DFT results

| Compound | Symmetry | Theory | Volume [Å³/atom] |
|---|---|---|---|
| CoNi2 | Pnma | r2SCAN | 10.6 |
| monoclinic NiTeSe5 | P21/m | r2SCAN+rVV10 | 23.9 |
| Nb4Fe4CoSb4 | P-43m | r2SCAN+rVV10 | 16.4 |
| trigonal AgAsTeO6 | P-31c | r2SCAN | 12.8 |
| orthorhombic MnGa2Si3 | Pbcn | r2SCAN | 14.2 |
| monoclinic Ta2Zn4N | P2/m | r2SCAN | 14.2 |
| LiCuO2 | Fd-3m | r2SCAN+U | 8.5 |
| hexagonal Y8Si | P-62m | r2SCAN | 31.0 |